First-principles data

Experimentally, unstrained Cu2CdGeSe4 (α, stannite type, I-42m) has a band gap of 1.2 eV. We ran r²SCAN on copper cadmium germanium selenide (#121) (using the Cu2CdSnSe4 cell parameters) and found that its calculated Eg is 0.00 eV. When Cu4InSn (F-43m) is calculated with GGA-PBEsol, the calculated Eg is 0.00 eV.